compound & symmetry & case & functional & work function [eV] \\
\hline
trigonal Ta₄Hg₂C₃ & P3̄m1 & (0001)-oriented surface & DFT (r2SCAN) & 4.60 \\
Ba3MgTe2S3 & P63/mcm & (21-30) surface & r2SCAN+rVV10 & 2.91 \\
rhombohedral CuZnS₂ & R3m & (112̄0)-oriented surface & DFT (r2SCAN) & 5.97 \\
cubic SrNi₂ & Fd3̄m & (111)-oriented surface, no spin & DFT (PBE) & 2.33 \\